When HfPt₂Au in I4/mmm, #139 (+1% equibiaxial strain in (001), other strain components zero) is calculated with r²SCAN, the lowest optical phonon at the zone centre (negative if imaginary) is 103.2 cm⁻¹.

We ran GGA-PBEsol on CaBr₂ (calcium dibromide) in Fm-3m, #225 and found that its lowest optical phonon at the zone centre (negative if imaginary) is 120.8 cm⁻¹.